crystal, symmetry, functional, result
Zn6AuRh5, "Immm, no. 71", r2SCAN, dNN(Rh–Zn) 2.55 Å; dNN(Au–Zn) 2.65 Å
InY3La12, "P4/mmm, no. 123", r2SCAN, dNN(La–In) 3.62 Å; first-neighbor distance r(La–La) 3.62 Å; dNN(La–Y) 3.72 Å
AgMgBa2, "Amm2, no. 38", r2SCAN, dNN(Mg–Ag) 2.88 Å; dNN(Ba–Ag) 3.62 Å; dNN(Ba–Mg) 3.63 Å
B20 manganese silicide, "P213, no. 198", r2SCAN, dNN(Mn–Si) 2.32 Å
NpMg2K3S6, "C2/m, no. 12", r2SCAN, dNN(Np–S) 2.63 Å; dNN(Mg–S) 2.66 Å; dNN(K–S) 3.15 Å
AuLiI2, "R-3m, no. 166", r²SCAN+rVV10, dNN(Au–I) 2.56 Å; dNN(Li–I) 2.93 Å
NbCoRu2, P4/mmm, r2SCAN, dNN(Co–Ru) 2.68 Å; dNN(Nb–Ru) 2.68 Å
potassium pentachloronitrosylruthenate, "Pnma, no. 62", r2SCAN, dNN(O–N) 1.14 Å; dNN(Ru–N) 1.72 Å; dNN(Ru–Cl) 2.38 Å; dNN(K–Cl) 3.22 Å
Sc6GeTe3Se2, "C2/m, no. 12", r2SCAN, dNN(Sc–Ge) 2.65 Å; dNN(Sc–Se) 2.75 Å; dNN(Sc–Te) 2.96 Å
GaNiSm, "Pnma, no. 62", r2SCAN, dNN(Ni–Ga) 2.51 Å; dNN(Sm–Ni) 2.82 Å
Rb2Sb3, "Fmmm, no. 69", r²SCAN+rVV10, first-neighbor distance r(Sb–Sb) 2.79 Å; dNN(Rb–Sb) 3.83 Å
ZnAgCa, "Ima2, no. 46", r2SCAN, first-neighbor distance r(Zn–Zn) 2.60 Å; dNN(Ag–Zn) 2.65 Å; dNN(Ca–Zn) 3.13 Å
HgMgSe2, "Cm, no. 8", r²SCAN+rVV10, dNN(Hg–Se) 2.52 Å; dNN(Mg–Se) 2.59 Å
AlNaRbF6, "P312, no. 149", r2SCAN, dNN(Al–F) 1.80 Å; dNN(Na–F) 2.28 Å; dNN(Rb–F) 2.81 Å
IrTi, "Pm-3m, no. 221", r2SCAN, dNN(Ti–Ir) 2.69 Å
Al2TbSi2, "P-3m1, no. 164", r2SCAN, dNN(Al–Si) 2.49 Å; dNN(Tb–Si) 2.97 Å
Cs2CrUO6(IO3)2, P21/c, r2SCAN, dNN(Cr–O) 1.59 Å; dNN(I–O) 1.79 Å; dNN(U–O) 1.79 Å; dNN(Cs–O) 2.95 Å
FeTiScSi2, "C2/m, no. 12", r2SCAN, dNN(Fe–Si) 2.23 Å; dNN(Ti–Si) 2.65 Å; dNN(Sc–Si) 2.68 Å
Ba3Pb2TeO9, P-1, r2SCAN, dNN(Te–O) 1.94 Å; dNN(Pb–O) 2.08 Å; dNN(Ba–O) 2.70 Å
Zn2PdTi3, "Pmmm, no. 47", r2SCAN, dNN(Ti–Zn) 2.78 Å; dNN(Ti–Pd) 2.79 Å
AlNiV3, "P21/m, no. 11", r2SCAN, dNN(Ni–Al) 2.47 Å; first-neighbor distance r(V–V) 2.50 Å; dNN(V–Ni) 2.51 Å
InZnCl5, "C2/c, no. 15", r²SCAN+rVV10, dNN(Zn–Cl) 2.24 Å; dNN(In–Cl) 2.50 Å
ZnCuMg2, "Cmcm, no. 63", r2SCAN, dNN(Cu–Zn) 2.45 Å; dNN(Mg–Zn) 2.71 Å
NiTmSi2, "Cmcm, no. 63", r2SCAN, dNN(Ni–Si) 2.23 Å; dNN(Tm–Si) 2.96 Å